When Ni3Cu (P63/mmc, hexagonal) is calculated with r2SCAN, the average Bader charge of Ni is -0.01 e and the average Bader charge of Cu is 0.03 e. When CaLaGe (P-62m, hexagonal) is calculated with r2SCAN, the average Bader charge of Ca is 1.23 e, the average Bader charge of La is 1.10 e and the average Bader charge of Ge is -2.33 e. When Mg3HfNi4 (P4/mmm, tetragonal) is calculated with r2SCAN, the average Bader charge of Mg is 1.56 e, the average Bader charge of Hf is 1.43 e and the average Bader charge of Ni is -1.53 e. When Y3PtZn3Si2 (P-62m, hexagonal) is calculated with r2SCAN, the average Bader charge of Y is 1.65 e, the average Bader charge of Pt is -1.75 e, the average Bader charge of Zn is 0.00 e and the average Bader charge of Si is -1.60 e.